When the aqueous conversion of [Zr(C2H5O2)(OH)3(H2O)] (distorted octahedral, singlet, ligand bound by 1 alcohol O and 1 alcohol OH, protonated at coordinated alcohol O) to [Zr(C2H6O2)(OH)4(H2O)] (octahedral, singlet, ligand bound by 1 alcohol OH, protonated at alcohol O and coordinated alcohol O) (balanced by liquid water; ligand, in any protonation state: ethylene glycol) is calculated with r2SCAN-D4/SMD//B3LYP-D4 with no outer waters (remark: not checked against measurements), the standard free energy change ΔG° at 25 °C is 13.4 kJ mol⁻¹. When the aqueous conversion of [In(C3H4N2)(H2O)5]³⁺ (octahedral, singlet, ligand bound by 1 ring N, protonated at ring N) to [In(C3H4N2)(H2O)7]³⁺ (dodecahedral, singlet, ligand bound by 1 ring N, protonated at ring N) (balanced by liquid water; ligand, in any protonation state: imidazole) is calculated with PBE0-D3(BJ)/SMD//B3LYP-D4 with no outer waters (remark: not checked against measurements), the standard free energy change ΔG° at 25 °C is 45.5 kJ mol⁻¹. When the aqueous conversion of [La(HO2)(H2O)7]²⁺ (distorted capped square antiprismatic, singlet, ligand bound by 1 O and 1 OH, protonated at coordinated O) to [La(HO2)(H2O)6]²⁺ (dodecahedral, singlet, ligand bound by 1 O and 1 OH, protonated at coordinated O) (balanced by liquid water; ligand, in any protonation state: peroxide) is calculated with ωB97M-V/SMD//B3LYP-D4 with no outer waters (remark: not checked against measurements), the standard free energy change ΔG° at 25 °C is 0.8 kJ mol⁻¹. When the aqueous conversion of [Ga(NO3)(OH)(H2O)4]⁺ (octahedral, singlet, ligand bound by 1 O) to [Ga(NO3)(OH)(H2O)3]⁺ (octahedral, singlet, ligand bound by 2 O) (balanced by liquid water; ligand, in any protonation state: nitrate) is calculated with LC-ωPBE-D3(BJ)/SMD//B3LYP-D4 with no outer waters (remark: not checked against measurements), the standard free energy change ΔG° at 25 °C is -1.5 kJ mol⁻¹. When the aqueous conversion of [TaCl2(OH)3(H2O)] (octahedral, singlet) to [TaOCl2(OH)(H2O)2] (octahedral, singlet) (balanced by liquid water) is calculated with ωB97M-V/SMD//B3LYP-D4 with no outer waters (remark: not checked against measurements), the standard free energy change ΔG° at 25 °C is 8.7 kJ mol⁻¹. When the aqueous conversion of [Ru(HO2)2(OH)2(H2O)2] (octahedral, triplet, ligand bound by 2 O, protonated at O ×2) to [Ru(HO2)2(OH)2(H2O)2] (octahedral, singlet, ligand bound by 2 O, protonated at O ×2) (ligand, in any protonation state: peroxide) is calculated with LC-ωPBE-D3(BJ)/SMD//B3LYP-D4 with no outer waters (remark: not checked against measurements), the standard free energy change ΔG° at 25 °C is 21.9 kJ mol⁻¹. When the aqueous conversion of [HfCl3(H2O)5]⁺ (dodecahedral, singlet) to [HfCl3(H2O)3]⁺ (octahedral, singlet) (balanced by liquid water) is calculated with r2SCAN-D4/SMD//B3LYP-D4 with no outer waters (remark: not checked against measurements), the standard free energy change ΔG° at 25 °C is -10.9 kJ mol⁻¹. We ran LC-ωPBE-D3(BJ)/SMD//B3LYP-D4 with no outer waters on the aqueous conversion of [In(HCO3)(OH)(H2O)4]⁺ (octahedral, singlet, ligand bound by 1 O, protonated at O) to [In(HCO3)(OH)(H2O)5]⁺ (pentagonal bipyramidal, singlet, ligand bound by 1 O, protonated at O) (balanced by liquid water; ligand, in any protonation state: carbonate) (remark: not checked against measurements) and found that its standard free energy change ΔG° at 25 °C is 26.0 kJ mol⁻¹. We ran ωB97M-V/SMD//B3LYP-D4 with no outer waters on the aqueous conversion of [Ca(C2H4NO2)(H2O)5]⁺ (pentagonal bipyramidal, singlet, ligand bound by 2 carboxyl O) to [Ca(C2H4NO2)(H2O)6]⁺ (capped trigonal prismatic, singlet, ligand bound by 1 carboxyl O) (balanced by liquid water; ligand, in any protonation state: glycinate) (remark: not checked against measurements) and found that its standard free energy change ΔG° at 25 °C is 5.7 kJ mol⁻¹. When the aqueous conversion of [Cd(C2H6O7P2)(H2O)4] (octahedral, singlet, ligand bound by 2 phosphoryl O, protonated at alcohol O and phosphoryl O ×2) to [Cd(C2H6O7P2)(H2O)5] (octahedral, singlet, ligand bound by 1 phosphoryl O, protonated at alcohol O and phosphoryl O ×2) (balanced by liquid water; ligand, in any protonation state: 1-hydroxyethane-1,1-diphosphonate) is calculated with r2SCAN-D4/SMD//B3LYP-D4 with no outer waters (remark: not checked against measurements), the standard free energy change ΔG° at 25 °C is 10.6 kJ mol⁻¹. When the aqueous conversion of [In(C2H4NO2)2(H2O)2]⁺ (octahedral, singlet, ligand bound by 2 amine N and 2 carboxyl O) to [In(C2H4NO2)(C2H5NO2)(OH)(H2O)2]⁺ (octahedral, singlet, ligand bound by 1 amine N and 2 carboxyl O, protonated at amine N) (balanced by liquid water; ligand, in any protonation state: glycinate) is calculated with ωB97M-V/SMD//B3LYP-D4 with no outer waters (remark: not checked against measurements), the standard free energy change ΔG° at 25 °C is 19.8 kJ mol⁻¹. When the aqueous conversion of [Ru(C4H4O5)(H2O)4]⁺ (octahedral, doublet, ligand bound by 1 alcohol O and 1 carboxyl O, protonated at carboxyl O) to [Ru(C4H5O5)(OH)(H2O)4]⁺ (octahedral, doublet, ligand bound by 1 carboxyl O, protonated at alcohol O and carboxyl O) (balanced by liquid water; ligand, in any protonation state: L-malate) is calculated with r2SCAN-D4/SMD//B3LYP-D4 with no outer waters (remark: not checked against measurements), the standard free energy change ΔG° at 25 °C is 23.7 kJ mol⁻¹. We ran PBE0-D3(BJ)/SMD//B3LYP-D4 with no outer waters on the aqueous conversion of [NbOF3(H2O)2] (distorted octahedral, singlet) to [NbOF3(H2O)3] (pentagonal bipyramidal, singlet) (balanced by liquid water) (remark: not checked against measurements) and found that its standard free energy change ΔG° at 25 °C is 31.1 kJ mol⁻¹. When the aqueous conversion of [FeF2(H2O)4] (octahedral, quintet) to [FeF2(H2O)3] (square pyramidal, quintet) (balanced by liquid water) is calculated with LC-ωPBE-D3(BJ)/SMD//B3LYP-D4 with no outer waters (remark: not checked against measurements), the standard free energy change ΔG° at 25 °C is -3.6 kJ mol⁻¹. We ran r2SCAN-D4/SMD//B3LYP-D4 with no outer waters on the aqueous conversion of [In(C3H3O4)(H2O)5]²⁺ (octahedral, singlet, ligand bound by 1 carboxyl O, protonated at carboxyl O) to [In(C3H3O4)(H2O)4]²⁺ (octahedral, singlet, ligand bound by 2 carboxyl O, protonated at carboxyl O) (balanced by liquid water; ligand, in any protonation state: malonate) (remark: not checked against measurements) and found that its standard free energy change ΔG° at 25 °C is 13.6 kJ mol⁻¹. We ran LC-ωPBE-D3(BJ)/SMD//B3LYP-D4 with no outer waters on the aqueous conversion of [Fe(C4H5O4)(OH)(H2O)4]⁺ (octahedral, sextet, ligand bound by 1 carboxyl O, protonated at carboxyl O) to [Fe(C4H5O4)(OH)(H2O)3]⁺ (octahedral, sextet, ligand bound by 2 carboxyl O, protonated at carboxyl O) (balanced by liquid water; ligand, in any protonation state: succinate) (remark: not checked against measurements) and found that its standard free energy change ΔG° at 25 °C is 1.1 kJ mol⁻¹. When the aqueous conversion of [Pb(NO3)(H2O)4]⁺ (square pyramidal, singlet, ligand bound by 1 O) to [Pb(NO3)(H2O)5]⁺ (capped trigonal prismatic, singlet, ligand bound by 2 O) (balanced by liquid water; ligand, in any protonation state: nitrate) is calculated with ωB97M-V/SMD//B3LYP-D4 with 12 explicit outer waters and a learned potential's vibrations (remark: not checked against measurements; unsure by about 10 kJ/mol), the standard free energy change ΔG° at 25 °C is 7.0 kJ mol⁻¹. When the aqueous conversion of [Fe(C2H4NO2)(OH)(H2O)3]⁺ (octahedral, sextet, ligand bound by 1 amine N and 1 carboxyl O) to [Fe(C2H5NO2)(OH)2(H2O)3]⁺ (octahedral, sextet, ligand bound by 1 carboxyl O, protonated at amine N) (balanced by liquid water; ligand, in any protonation state: glycinate) is calculated with LC-ωPBE-D3(BJ)/SMD//B3LYP-D4 with no outer waters (remark: not checked against measurements), the standard free energy change ΔG° at 25 °C is 21.2 kJ mol⁻¹. When the aqueous conversion of [Ni(C2H4N4)(OH)(H2O)4]⁺ (octahedral, triplet, ligand bound by 1 ring N, protonated at ring N) to [Ni(C2H3N4)(H2O)5]⁺ (octahedral, triplet, ligand bound by 1 ring N) (balanced by liquid water; ligand, in any protonation state: 3-amino-1,2,4-triazole) is calculated with LC-ωPBE-D3(BJ)/SMD//B3LYP-D4 with no outer waters (remark: not checked against measurements), the standard free energy change ΔG° at 25 °C is 1.8 kJ mol⁻¹. We ran ωB97M-V/SMD//B3LYP-D4 with 12 explicit outer waters and a learned potential's vibrations on the aqueous conversion of [Ti(C4H6NO4)(OH)3(H2O)] (octahedral, singlet, ligand bound by 1 amine N and 1 carboxyl O, protonated at carboxyl O) to [Ti(C4H5NO4)(OH)2(H2O)] (octahedral, singlet, ligand bound by 1 amine N and 2 carboxyl O) (balanced by liquid water; ligand, in any protonation state: L-aspartate) (remark: not checked against measurements; unsure by about 10 kJ/mol) and found that its standard free energy change ΔG° at 25 °C is 6.0 kJ mol⁻¹. We ran ωB97M-V/SMD//B3LYP-D4 with no outer waters on the aqueous conversion of [Ce(C2H4O2)(OH)(H2O)7]³⁺ (capped square antiprismatic, singlet, ligand bound by 1 carboxyl O, protonated at carboxyl O) to [Ce(C2H4O2)(OH)(H2O)6]³⁺ (square antiprismatic, singlet, ligand bound by 1 carboxyl O, protonated at carboxyl O) (balanced by liquid water; ligand, in any protonation state: acetate) (remark: not checked against measurements) and found that its standard free energy change ΔG° at 25 °C is 6.0 kJ mol⁻¹. When the aqueous conversion of [Y(C2H4NO2)(H2O)6]²⁺ (dodecahedral, singlet, ligand bound by 1 amine N and 1 carboxyl O) to [Y(C2H4NO2)(H2O)7]²⁺ (capped square antiprismatic, singlet, ligand bound by 1 amine N and 1 carboxyl O) (balanced by liquid water; ligand, in any protonation state: glycinate) is calculated with ωB97M-V/SMD//B3LYP-D4 with no outer waters (remark: not checked against measurements), the standard free energy change ΔG° at 25 °C is 15.8 kJ mol⁻¹. We ran PBE0-D3(BJ)/SMD//B3LYP-D4 with no outer waters on the aqueous conversion of [MoO3F(H2O)]⁻ (distorted trigonal bipyramidal, singlet) to [MoO2F(OH)2]⁻ (square pyramidal, singlet) (balanced by liquid water) (remark: not checked against measurements) and found that its standard free energy change ΔG° at 25 °C is 7.7 kJ mol⁻¹. When the aqueous conversion of [Zn(N2H4)(H2O)5]²⁺ (octahedral, singlet, ligand bound by 1 amine N) to [Zn(N2H4)(H2O)4]²⁺ (trigonal bipyramidal, singlet, ligand bound by 1 amine N) (balanced by liquid water; ligand, in any protonation state: hydrazine) is calculated with PBE0-D3(BJ)/SMD//B3LYP-D4 with no outer waters (remark: not checked against measurements), the standard free energy change ΔG° at 25 °C is 4.7 kJ mol⁻¹.